First-principles data

We ran r²SCAN+rVV10 on Ge₃SeTe₂ (No. 156) and found that its a is 4.093 angstrom, its c-axis length is 10.61 angstrom, its calculated density is 5.957 g cm⁻³ and its average nearest-neighbor distance is 2.758 angstrom.
When ZnSiS (No. 156) is calculated with rev-vdW-DF2 (remark: without LO-TO splitting), the highest Γ-point phonon frequency is 334 cm-1.
We ran TASK on AgAuCaO₂ (No. 15) and found that its calculated Eg (direct) is 2.400 eV.
We ran mBEEF on Be₂F₃I (No. 8) (uniaxial strain ∥ [010]: +1.5%) and found that its calculated energy band gap is 5.53 eV.